Computed values

Formula, Space group, System, Method, Remark, Ordinary Hall effect (OHE) coefficient in a weak a-axis magnetic field at 295 K (negative for electrons) [×10⁻¹⁰ m³/C], Initial slope dρ_H/dB of the ordinary Hall resistivity at 295 K for B ∥ c (negative if electron-like) [×10⁻¹⁰ m³/C], Direction-averaged initial slope dρ_H/dB of the ordinary Hall resistivity at 295 K (negative if electron-like) [×10⁻¹⁰ m³/C]
Mg2Ni3P, R-3m, r2SCAN structure, LAK + Boltzmann transport with a constant relaxation time, the same calculation in r2SCAN missed its lab check on Hall coefficients for a constant mean free path; so anisotropic that a polycrystal's value can lie far from the mean, -1.50, -5.06, -2.69